{"compound": "pristine NiAl (110) facet", "system": "C atom (bonded to 3 H and N; one of 6 alike) of intact adsorbed HfCp(NMe2)3, coverage 1.08 per nm²", "method": "RPBE ΔSCF on r2SCAN+rVV10 geometries", "remark": "its lab check passed, but had no case like this; the hole is probably overscreened in this small cell", "C 1s binding energy (referenced to the Fermi level, calibrated to one measured line) [eV]": 285.76}
{"compound": "gas-phase reaction Hf(CH3O)3Cp + Si(OH)(CH3)(OSiH3)2 → Hf(OSi(CH3)(OSiH3)2)(CH3O)2Cp + CH3OH", "system": "second reactant: a molecular model of a silanol beside a methyl; surface modeled: a low-k organosilicate", "method": "transition-state theory with Eckart tunneling on r2SCAN-D4//ωB97X-D3(BJ)", "remark": "not checked against measurements; overstated, as the saddle lies below the reactants", "log10(k_∞/cm³ molecule⁻¹ s⁻¹) at 100 °C": -12.9, "log10(k_∞/cm³ molecule⁻¹ s⁻¹) at 200 °C": -14.1, "log10(k_∞/cm³ molecule⁻¹ s⁻¹) at 300 °C": -14.9, "log10(k_∞/cm³ molecule⁻¹ s⁻¹) at 400 °C": -15.4}